Calculated properties

1. a-InGaZnO₄ obtained at a quenching rate of 270 K ps⁻¹, Ga atom (bonded to 4 O; 3.95 Å from the defect) at interstitial H (charge -1; as a hydroxyl; nearest metals Zn at 2.5 Å, In at 2.7 Å, Ga at 2.9 Å, In at 3.0 Å and In at 3.0 Å): r2SCAN meta-GGA (remark: not checked against measurements; a learned potential made the glass; it may ionize in a larger cell; metals trap two of the electrons, and in HSE06 such forms are almost never as stable as charge +1; without the cell's charged background, about 0.2 eV higher per unit of positive charge; with the core hole its sign may differ) initial-state Ga 1s binding-energy shift (relative to its element's mean in the defect-free film) -0.11 eV, initial-state Ga 1s binding-energy shift (relative to the same atom without the defect) 0.11 eV
2. amorphous Ga2O3, Ga atom (with a share of the trapped electrons; neighbours O at 1.89, 1.95 and 1.96 Å; nearest metal Ga at 2.42 Å; 3.6 Å from the defect) at interstitial H (charge -1; as a hydroxyl; nearest metals Ga at 2.6 Å, Ga at 2.6 Å, Ga at 2.8 Å, Ga at 2.9 Å and Ga at 3.1 Å): r2SCAN meta-GGA (remark: not checked against measurements; a learned potential made the glass; metals trap two of the electrons, and in HSE06 such forms are almost never as stable as charge +1; includes a lasting rearrangement of the glass; without the cell's charged background, about 0.2 eV higher per unit of positive charge; with the core hole its sign may differ) initial-state Ga 1s binding-energy shift (relative to its element's mean in the defect-free film) -0.45 eV, initial-state Ga 1s binding-energy shift (relative to the same atom without the defect) -0.12 eV